TiSn3SSe7 [P3m1]; r2SCAN+D3(BJ); formation energy from the elements -0.65 eV atom⁻¹
SnGa2Y3Ge [Cm, No. 8]; r2SCAN+SOC; formation energy from the elements -0.82 eV atom⁻¹
Ti3VTe8 [R-3m, No. 166]; MACE-MPA-0 (machine-learned potential) (remark: doubtful: it includes the strain energy of another functional's geometry); formation energy from the elements -0.62 eV atom⁻¹
NiPdCo [Imm2, No. 44]; MACE-MPA-0 (machine-learned potential); formation energy from the elements 0.05 eV atom⁻¹
SrPbOSe2 [Pnma]; HSE06 (remark: doubtful: it includes the strain energy of another functional's geometry); formation energy from the elements -1.17 eV atom⁻¹
AlBNAs [P3m1, No. 156]; optB88-vdW (remark: doubtful: it includes the strain energy of another functional's geometry); formation energy from the elements -0.25 eV atom⁻¹
HfTaC2 [C2/m, No. 12]; PET-MAD-S 1.6 (machine-learned potential); formation energy from the elements -0.95 eV atom⁻¹
NiAuS2 [P63/mmc, No. 194]; PET-OMat-S (machine-learned potential); formation energy from the elements -0.24 eV atom⁻¹